DFT results

Within rev-vdW-DF2, an ordered monolayer of the thiol C7H8S (R-SH → RS* + H*, R = benzyl, H* on a surface anion) on clean TiO₂ anatase (101) (packing density 2.58 molecules/nm², 1 per supercell) (remark: not checked against measurements; protons moved, so the layer isn't quite the equation's product) is found to have an energy of reaction per attached molecule starting from the unfunctionalised substrate and the gas (negative if downhill) of -1.18 eV and an areal reaction energy ΔE/A (uncoated surface and gas as reference, ΔE < 0 favorable) of -3.1 eV/nm².
An ordered monolayer of the carboxylic acid C9H18O2 (R-COOH → RCOO* + H*, R = octyl, H* on a surface anion) on bare rutile SnO2(110) (2.33 molecules per nm², 1 per cell) was studied in BEEF-vdW on rev-vdW-DF2 geometries (remark: not checked against measurements; sensitive to the slab's thickness), where its energy of reaction per attached molecule starting from the unfunctionalised substrate and the gas (negative if downhill) equals -2.69 eV.
An ordered monolayer of the carboxylic acid C11H5F17O2 (R-COOH → RCOO* + ½ H2, R = 1H,1H,2H,2H-perfluorodecyl) on bare WC(0001), ending in W (packing density 3.42 molecules/nm², 1 per supercell) was studied in optB88-vdW on rev-vdW-DF2 geometries (remark: not checked against measurements; a carboxylate has bent over, and binds through its carbon too), where its energy of reaction per attached molecule starting from the unfunctionalised substrate and the gas (negative if downhill) equals -2.98 eV.
An ordered monolayer of the carboxylic acid C5H10O2 (R-COOH → RCOO* + ½ H2, R = butyl) on unmodified rhenium (0001) (packing density 4.36 molecules/nm², 2 per supercell) was studied in r²SCAN+rVV10 on rev-vdW-DF2 geometries (remark: not checked against measurements), where its energy of reaction per attached molecule starting from the unfunctionalised substrate and the gas (negative if downhill) equals -1.94 eV and its work function Φ of the uncoated substrate equals 5.17 eV.
Within r²SCAN+rVV10 on rev-vdW-DF2 geometries, an ordered monolayer of the alkyne C6H10 (R-C≡CH → RCC* + ½ H2, R = butyl) on bare Au(111) (3.92 molecules per nm², 2 per cell) (remark: not checked against measurements; without the herringbone reconstruction) is found to have an energy of reaction per attached molecule starting from the unfunctionalised substrate and the gas (negative if downhill) of -0.20 eV and a work function Φ of the uncoated substrate of 5.30 eV.
Within BEEF-vdW on rev-vdW-DF2 geometries, an ordered monolayer of the sulfonic acid C10H5F17O3S (R-SO3H → RSO3* + ½ H2, R = 1H,1H,2H,2H-perfluorodecyl) on unmodified ruthenium (0001) (packing density 2.27 molecules/nm², 1 per supercell) (remark: not checked against measurements) is found to have an energy of reaction per attached molecule starting from the unfunctionalised substrate and the gas (negative if downhill) of -1.96 eV and a work function Φ of the uncoated substrate of 5.23 eV.
An ordered monolayer of the amine C12H27N (R-NH2 → RNH2*, R = dodecyl) on bare Al(111) (3.63 molecules per nm², 1 per cell) was studied in BEEF-vdW on rev-vdW-DF2 geometries (remark: not checked against measurements; a thicker slab binds a little more weakly), where its energy of reaction per attached molecule starting from the unfunctionalised substrate and the gas (negative if downhill) equals -1.31 eV.
An ordered monolayer of the aminosilane C15H36N2Si (O-H* + R-SiMe2(NMe2) → O-SiMe2R* + HNMe2, R = 11-aminoundecyl) on OH-terminated 4H-SiC(0001), one OH per outermost Si atom (packing density 2.04 molecules/nm², 1 per supercell) was studied in r²SCAN+rVV10 on rev-vdW-DF2 geometries (remark: not checked against measurements; on the hexagonally stacked one of this polytype's two terraces), where its energy of reaction per attached molecule starting from the unfunctionalised substrate and the gas (negative if downhill) equals -1.20 eV.
Within optB88-vdW on rev-vdW-DF2 geometries, an ordered monolayer of the amine C18H39N (R-NH2 → RNH2*, R = octadecyl) on adsorbate-free ZrN(100) (packing density 3.18 molecules/nm², 1 per supercell) (remark: not checked against measurements) is found to have an energy of reaction per attached molecule starting from the unfunctionalised substrate and the gas (negative if downhill) of -3.11 eV.
Within rev-vdW-DF2, an ordered monolayer of the phosphonic acid C11H26NO3P (R-PO(OH)2 → RPO3H* + H*, R = 11-aminoundecyl, H* on a surface anion) on adsorbate-free GaN(10-10) (packing density 2.43 molecules/nm², 2 per supercell) (remark: not checked against measurements; protons moved, so the layer isn't quite the equation's product) is found to have an energy of reaction per attached molecule starting from the unfunctionalised substrate and the gas (negative if downhill) of -5.93 eV and an areal reaction energy ΔE/A (uncoated surface and gas as reference, ΔE < 0 favorable) of -14.4 eV/nm².
An ordered monolayer of the phosphonic acid C18H39O3P (R-PO(OH)2 → RPO3H* + H*, R = octadecyl, H* on a surface anion) on bare hexagonal La₂O₃(0001) (packing density 2.99 molecules/nm², 2 per supercell) was studied in optB88-vdW on rev-vdW-DF2 geometries (remark: not checked against measurements; protons moved, so the layer isn't quite the equation's product; includes a rearrangement of the surface), where its energy of reaction per attached molecule starting from the unfunctionalised substrate and the gas (negative if downhill) equals -5.70 eV.
Within r²SCAN+rVV10 on rev-vdW-DF2 geometries, an ordered monolayer of the thiol C8H18S (R-SH → RS* + ½ H2, R = octyl) on bare tetragonal W₂N(001), of the β-Mo₂N type (packing density 5.46 molecules/nm², 1 per supercell) (remark: not checked against measurements; the uncoated surface has a lower, rebuilt form) is found to have an energy of reaction per attached molecule starting from the unfunctionalised substrate and the gas (negative if downhill) of -3.01 eV.
An ordered monolayer of the alcohol C12H26O (R-OH → RO* + H*, R = dodecyl, H* on a surface anion) on clean monoclinic ZrO₂(001) (packing density 2.48 molecules/nm², 2 per supercell) was studied in BEEF-vdW on rev-vdW-DF2 geometries (remark: not checked against measurements; the surface may rebuild to a lower form; includes a rearrangement of the surface), where its energy of reaction per attached molecule starting from the unfunctionalised substrate and the gas (negative if downhill) equals -2.22 eV.
Within optB88-vdW on rev-vdW-DF2 geometries, an ordered monolayer of the thiol C6H6S (R-SH → RS* + ½ H2, R = phenyl) on unmodified niobium (110) (packing density 3.72 molecules/nm², 2 per supercell) (remark: not checked against measurements; a ring has leant over, and binds through its carbons) is found to have an energy of reaction per attached molecule starting from the unfunctionalised substrate and the gas (negative if downhill) of -3.25 eV.
Within optB88-vdW on rev-vdW-DF2 geometries, an ordered monolayer of C6H6O (R-OH → RO* + H*, R = phenyl, H* on a surface anion) on uncovered (110) surface of GeO₂ with the rutile structure (packing density 4.2 molecules/nm², 3 per supercell) (remark: not checked against measurements; sensitive to the slab's thickness; protons moved, so the layer isn't quite the equation's product) is found to have an energy of reaction per attached molecule starting from the unfunctionalised substrate and the gas (negative if downhill) of -1.64 eV.
Within r²SCAN+rVV10 on rev-vdW-DF2 geometries, an ordered monolayer of the alkene C14H28 (Si-H* + R-CH=CH2 → Si-CH2CH2R*, R = dodecyl) on H-passivated Si(110) surface with one H per top-layer Si (packing density 3.19 molecules/nm², 2 per supercell) (remark: not checked against measurements) is found to have an energy of reaction per attached molecule starting from the unfunctionalised substrate and the gas (negative if downhill) of -2.32 eV.
Within rev-vdW-DF2, an ordered monolayer of the thiol C2H6S (R-SH → RS* + H*, R = ethyl, H* on a surface anion) on bare AlN(10-10) (4.32 molecules per nm², 2 per cell) (remark: not checked against measurements) is found to have an energy of reaction per attached molecule starting from the unfunctionalised substrate and the gas (negative if downhill) of -3.05 eV and an areal reaction energy ΔE/A (uncoated surface and gas as reference, ΔE < 0 favorable) of -13.2 eV/nm².
Within rev-vdW-DF2, an ordered monolayer of the thiol C11H25NS (R-SH → RS* + ½ H2, R = 11-aminoundecyl) on unmodified platinum (111) (packing density 5 molecules/nm², 1 per supercell) (remark: not checked against measurements) is found to have an energy of reaction per attached molecule starting from the unfunctionalised substrate and the gas (negative if downhill) of -2.37 eV, an areal reaction energy ΔE/A (uncoated surface and gas as reference, ΔE < 0 favorable) of -11.8 eV/nm² and a work function Φ of the uncoated substrate of 5.98 eV.
An ordered monolayer of the phosphonic acid C11H23O3P (R-PO(OH)2 → RPO3H* + ½ H2, R = undec-10-enyl) on bare Ni(111) (3.85 molecules per nm², 1 per cell) was studied in rev-vdW-DF2 (remark: not checked against measurements), where its energy of reaction per attached molecule starting from the unfunctionalised substrate and the gas (negative if downhill) equals -2.20 eV, its areal reaction energy ΔE/A (uncoated surface and gas as reference, ΔE < 0 favorable) equals -8.5 eV/nm² and its work function Φ of the uncoated substrate equals 5.37 eV.
Within BEEF-vdW on rev-vdW-DF2 geometries, an ordered monolayer of the sulfonic acid C18H38O3S (R-SO3H → RSO3* + H*, R = octadecyl, H* on a surface anion) on pristine (1-102) face of the α polymorph of Al₂O₃ (packing density 4.11 molecules/nm², 1 per supercell) (remark: not checked against measurements) is found to have an energy of reaction per attached molecule starting from the unfunctionalised substrate and the gas (negative if downhill) of -3.95 eV.
Within BEEF-vdW on rev-vdW-DF2 geometries, an ordered monolayer of the alcohol C4H10O (R-OH → RO* + ½ H2, R = butyl) on unmodified silver (111) (packing density 4.63 molecules/nm², 1 per supercell) (remark: not checked against measurements) is found to have an energy of reaction per attached molecule starting from the unfunctionalised substrate and the gas (negative if downhill) of 0.24 eV and a work function Φ of the uncoated substrate of 4.65 eV.
An ordered monolayer of the alcohol C18H38O (R-OH → RO* + ½ H2, R = octadecyl) on bare Rh(111) (4.6 molecules per nm², 2 per cell) was studied in optB88-vdW on rev-vdW-DF2 geometries (remark: not checked against measurements), where its energy of reaction per attached molecule starting from the unfunctionalised substrate and the gas (negative if downhill) equals -2.44 eV.
Within optB88-vdW on rev-vdW-DF2 geometries, an ordered monolayer of the thiol C10H5F17S (R-SH → RS* + H*, R = 1H,1H,2H,2H-perfluorodecyl, H* on a surface anion) on bare tetragonal SrTiO3(001), SrO-ended (packing density 3.3 molecules/nm², 1 per supercell) (remark: not checked against measurements) is found to have an energy of reaction per attached molecule starting from the unfunctionalised substrate and the gas (negative if downhill) of -2.39 eV.
An ordered monolayer of the thiol C12H26S (R-SH → RS* + ½ H2, R = dodecyl) on clean Ta-terminated θ-TaN(0001) (packing density 3.84 molecules/nm², 2 per supercell) was studied in BEEF-vdW on rev-vdW-DF2 geometries (remark: not checked against measurements; the uncoated surface has a lower, rebuilt form), where its energy of reaction per attached molecule starting from the unfunctionalised substrate and the gas (negative if downhill) equals -3.25 eV.